amorphous SiO₂ surface bearing 4.1 OH groups per nm², reaction O-H* + SiH(NMe2)3 → O-SiH(NMe2)2* + HNMe2 (SiH(NMe2)3 = tris(dimethylamino)silane), lateral cell area 1.45 nm², under 10 Pa of gas by transition-state theory on HSE06-D3(BJ)//r2SCAN+rVV10 (remark: r2SCAN+rVV10 missed its lab check on sticking probabilities; one patch of a glass that a learned potential made; the slab has a lower form) -> Arrhenius activation energy of the surface reaction starting from the adsorbed state at 250 °C 0.78 eV, log10 of the first-order rate constant for reaction of the adsorbed species, in s⁻¹, at 250 °C 4.8, common logarithm of the rate coefficient for the reverse process (per second) at 250 °C 2.8, log10 γ (γ = reaction probability per collision) at 250 °C -3.1
(2×1)-reconstructed Si(100) surface with each dimer atom capped by one Cl, surface Si atom (bonded to Cl and 2 Si, and to O of the adsorbate; 1.9 Å below the adsorbate-free surface's top heavy atom) beside reacted CF3COOH (inserted into a surface Si-Si bond), adsorbed at a surface density of 0.85 × 10¹⁴ per cm² by r2SCAN on r2SCAN+rVV10 geometries (remark: other products may be lower) -> ground-state QTAIM charge of Si 1.45 e, Bader atomic charge q(Si) in the core-hole final state, hole charge counted 0.62 e
bare NiAl(110), S atom (bonded to 2 Ni and 2 Al of the surface) of reacted COS (split into CO (on Ni) and S (on Al and Ni)), coverage 1.08 per nm² by r2SCAN ΔSCF on r2SCAN+rVV10 geometries (remark: its lab check passed, but had no case like this; other products may be lower) -> BE(S 2p3/2) relative to the Fermi edge with single-line experimental calibration 161.43 eV
amorphous In-Ga-Zn oxide (In:Ga:Zn = 2:1:1), In atom (bonded to 6 O; 3.77 Å from the defect) at an O vacancy holding one H (charge +1; as H on metal; the missing O was bonded to 2 In and 1 Ga; nearest metals In at 2.1 Å, In at 2.1 Å, Ga at 2.8 Å, Zn at 3.7 Å and Ga at 3.9 Å) by r²SCAN (remark: not checked against measurements; a learned potential made the glass; includes a lasting rearrangement of the glass; without the cell's charged background, about 0.2 eV higher per unit of positive charge; with the core hole its sign may differ) -> ΔE_B(In 1s, initial state) with respect to the pristine-film In average 0.21 eV, In 1s binding energy shift in the initial-state approximation, relative to the same atom without the defect 0.02 eV
indium zinc oxide (amorphous, 1 In per 3 Zn), 18 O atoms (those within 4 Å of the defect) at an O vacancy holding one H (charge -1; as H on metal; the missing O was bonded to 1 In and 3 Zn; nearest metals Zn at 1.5 Å, Zn at 1.7 Å, Zn at 1.8 Å, Zn at 2.6 Å and Zn at 2.9 Å) by r²SCAN (remark: not checked against measurements; a learned potential made the glass; metals trap two of the electrons, and in HSE06 such forms are almost never as stable as charge +1; without the cell's charged background, about 0.2 eV higher per unit of positive charge) -> initial-state contribution to the mean oxygen 1s binding-energy shift from the same atoms in the absence of the defect -0.06 eV
clean C54-TiSi₂(001) slab, N atom (bonded to H and 2 C, and to Ti of the surface) of intact adsorbed HNMe2, adsorbed at a surface density of 0.64 × 10¹⁴ per cm² by RPBE ΔSCF on r2SCAN+rVV10 geometries (remark: its lab check passed, but had no case like this; the thin slab distorts; the surface is metastable, as it has a lower form) -> BE(N 1s) relative to the Fermi edge with single-line experimental calibration 400.60 eV
the reaction CH2* + O* → CH* + OH* on Co(0001) by harmonic transition-state theory on r2SCAN+rVV10//rev-vdW-DF2 (remark: the same calculation in rev-vdW-DF2 missed its lab check on barriers) -> lg(k_f/s⁻¹) at 200 °C, site-normalised, unit coverages 2.8, lg(k_f/s⁻¹) at 300 °C, site-normalised, unit coverages 4.6, lg(k_f/s⁻¹) at 400 °C, site-normalised, unit coverages 5.9, log10 of the site-normalized backward rate constant in s⁻¹ at unit coverages, 300 °C 3.8
NiSi (Pnma, no. 62), randomly distributed substitutional C on Si sites, 12.0 defects per 100 lattice sites, i.e. 24% of the Si sublattice by r2SCAN on PBEsol geometries (remark: many defects may have changed form on relaxing; not fully relaxed) -> approximate percentage of the projected density of states at E_F on Ni atoms 80 %, approximate percentage of the projected density of states at E_F on Si atoms 13 %, approximate percentage of the projected density of states at E_F on C atoms 7 %